First-principles data

1. Cu2ZnSnSe4 (space group I-42m): HSE06 with spin–orbit coupling Seebeck tensor component S_aa at 300 K without doping -698 μV/K, Seebeck tensor component S_aa at 600 K without doping -338 μV/K, Seebeck tensor component S_aa at 900 K without doping -218 μV/K, Seebeck coefficient along c at zero doping and T = 300 K -723 μV/K, Seebeck coefficient along c at zero doping and T = 600 K -345 μV/K, Seebeck coefficient along c at zero doping and T = 900 K -212 μV/K
2. Ba3TiP3 (space group No. 64): DFT-r2SCAN T_Curie 31 K